1. Ru$_7$Ir$_3$ (space group P$\bar{6}$m2): DFT (PBEsol) density of states within about 0.4 eV of the Fermi level 0.865 states/eV per atom
2. Gd$_6$MoO$_{12}$ (space group R$\bar{3}$): MVS (remark: doubtful) theoretical widest gap near the Fermi level 2.246 eV
3. Pd$_4$As (space group P$\bar{4}$2$_1$c): DFT (PBEsol) bulk modulus 179 GPa
4. BeHg2Te3 (space group P1), Cd substituting for Hg (site 2 of 4), 1 in 8: DFT (PBEsol) theoretical gap between filled and empty levels 0.172 eV
5. Nb$_4$Cu$_3$ (space group Cmmm), $\mathrm{Ta_{Nb}}$ center (15-fold site), site fraction 1/16: DFT (r2SCAN) substitution energy -0.03 eV
6. CsCl-type PdIn, $\mathrm{Sn_{Pd}}$ center, site fraction 1/16: HISS density of states within about 0.4 eV of the Fermi level 0.245 states/eV per atom
7. Fe2Co3Ga (space group P-3m1), (10-10) surface, 3.4 Å film: PET-OMat-S (machine-learned potential) surface energy 2.30 J/m2
8. Ag$_{12}$In$_2$Sn (space group I4/m): PET-OMat-S (machine-learned potential) shear modulus (Hill average) 17.25 GPa, Young's modulus (Hill average) 48.31 GPa, elastic constant C11 96.94 GPa, elastic constant C12 66.04 GPa, elastic constant C13 77.45 GPa, elastic constant C33 91.35 GPa
9. La3Pt4Ge4 (space group Immm), neutral Ge interstitial, 33-atom cell, from the pure elements: DFT (r2SCAN) defect formation energy 1.90 eV
10. KB$_2$SbO$_6$ (space group R$\bar{3}$), $\mathrm{Cu_{i}}^{0}$ center, 40-site supercell, all Δμ = 0 relative to the elemental phases: DFT (r2SCAN) defect formation energy 3.61 eV
11. MgSeO$_4$ (space group I$\bar{4}$): DFT (LDA) volume 17.7 Å³/atom
12. RbLiTeCl6 (space group P312), neutral Kr interstitial, 27-atom cell, from the pure elements: WC (remark: doubtful: it includes the strain energy of another functional's geometry) defect formation energy 0.51 eV
13. TiAu3Zn2 (space group P4/mmm), (110) surface, 4.3 Å film: PET-OMat-S (machine-learned potential) surface energy 0.92 J/m2
14. In$_2$S$_2$Te (space group I4$_1$md), $\mathrm{P_{S}}$ center, site fraction 1/12: r²SCAN+D3(BJ)-ATM (remark: doubtful: the moment doesn't fit the electron count, so bands are partly filled on this k-mesh) net spin moment of the cell 0.556 μB, largest spin moment on one atom 0.140 μB
15. Hf$_6$IrSb$_2$ (space group P31m): TM density of states within about 0.4 eV of the Fermi level 0.620 states/eV per atom
16. Ba$_2$MgSn$_6$ (space group P$\bar{3}$m1), (10$\bar{1}$0) slab, thickness t = 6.0 Å: r²SCAN+rVV10+SOC theoretical band gap 0.00 eV
17. GdLa$_2$O$_3$ (space group P$\bar{3}$m1), (10$\bar{1}$0) slab, thickness t = 12.2 Å: SevenNet-l3i5 (machine-learned potential) surface energy 0.60 J/m2
18. CoPt$_2$Ni$_3$ (space group Cm), (010) slab, thickness t = 7.9 Å: DFT (LDA) work function 4.93 eV
19. LaO$_2$ (space group Immm), $\mathrm{Ba_{La}}$ center, site fraction 1/10: DFT (PBEsol) lattice constant a 3.761 Å, lattice constant b 4.374 Å, lattice constant c 12.01 Å, mean distance from the doped site to its 8 nearest neighbours 2.681 Å, change in volume per atom 2.245 %
20. Fe5PtPdNi (space group Pmm2): DFT (r2SCAN) lattice constant a 3.604 Å, lattice constant b 3.755 Å, lattice constant c 7.573 Å
21. BaIr$_4$Si$_4$ (space group I4/m), $\mathrm{Sb_{Si}}$ center, site fraction 1/12: rev-vdW-DF2 (remark: doubtful: it includes the strain energy of another functional's geometry) substitution energy 2.10 eV
22. Co$_2$CuAl$_3$ (space group P4/mmm), (101) slab, thickness t = 10.8 Å: DFT (r2SCAN) (remark: doubtful: the cells may be in different spin or electronic states, so their differences needn't come from the stated change) surface energy 2.58 J/m2
23. Pt$_5$Cu$_2$Ga (space group Pbam), (100) slab, thickness t = 10.7 Å: HISS theoretical band gap 0.00 eV
24. Nb$_4$Ru$_5$Ir (space group P$\bar{1}$), (100) slab, thickness t = 8.9 Å: DFT (PBEsol) surface energy 2.64 J/m2
25. HfCoSi$_2$ (space group Cmcm), (001) slab, thickness t = 7.8 Å: TASK density of states within about 0.2 eV of the Fermi level 0.436 states/eV per atom
26. CdI2-type SiS$_2$: HISS mean electron mass 0.38 m_e
27. CaMgIn (space group P4/nmm): r²SCAN+SOC (remark: doubtful) density of states within about 0.2 eV of the Fermi level 0.394 states/eV per atom
28. FeGeOS (space group P2$_1$2$_1$2$_1$), (010) slab, thickness t = 7.2 Å: DFT (r2SCAN) theoretical band gap 0.00 eV
29. Ca$_6$InO$_8$ (space group Fm$\bar{3}$m), $\mathrm{Va_{O}}^{0}$ center (5-fold site), 30 atoms per supercell: DFT (LDA) density of states within about 0.4 eV of the Fermi level 0.001 states/eV per atom
30. SnSi$_2$Ge$_3$ (space group P$\bar{4}$m2), $\mathrm{Sb_{Ge}}$ center (site 2 of 4), site fraction 1/12: hybrid DFT (HSE06) theoretical widest gap near the Fermi level 0.329 eV, theoretical gap between filled and empty levels 0.000 eV
31. Sc$_3$Hf$_2$N$_4$ (space group C2/m), (001) slab, thickness t = 13.4 Å: hybrid DFT (HSE06) work function 3.71 eV
32. Ti$_2$VC$_2$ (space group C2/m): hybrid DFT (HSE06) density of states within about 0.2 eV of the Fermi level 0.394 states/eV per atom